DFT results

* gas-phase reaction RhH(PF3)4 → RhH(PF3)3 + PF3: a collision-limit estimate on ωB97M(2)//PBE0-D3(BJ) (remark: not checked against measurements) common logarithm of an upper bound on the high-pressure-limit rate constant in s⁻¹ at 200 °C 5.2, common logarithm of an upper bound on the high-pressure-limit rate constant in s⁻¹ at 300 °C 7.9, common logarithm of an upper bound on the high-pressure-limit rate constant in s⁻¹ at 400 °C 9.8
* amorphous InGaZnO₄ quenched at 270 K/ps, O atom (bonded to 1 In and 2 Ga; 3.01 Å from the defect) at an O vacancy holding one H (charge +1; as H on metal; the missing O was bonded to 2 In and 2 Zn; nearest metals Zn at 1.7 Å, Zn at 2.0 Å, In at 2.1 Å, In at 3.0 Å and In at 3.5 Å): HSE06 on r2SCAN geometries (remark: such values missed their lab check; a learned potential made the glass) ¹⁷O QCC (C_Q) 4.50 MHz
* a-In–Ga–Zn–O with cation ratio In:Ga:Zn = 1:3:2, O atom (neighbours Ga at 1.82 Å (which has 4 O), Ga at 1.83 Å (4 O), Zn at 2.11 Å (4 O)), pristine structure from quench run 2, 1 eV line broadening, absolute energy scale set by the measured peak of ZnO: r2SCAN with half a core hole (remark: such values missed their lab check; a learned potential made the glass) photon energy of the 5th of 5 absorption maxima at the oxygen K edge 545.8 eV
* ZrCl4 adsorbed on bare GaAs(110), coverage 0.74 per nm², intact: ωB97M-V//r2SCAN+rVV10 (remark: the same calculation in r2SCAN+rVV10 missed its lab check) adsorption energy, negative when adsorption is favourable -1.32 eV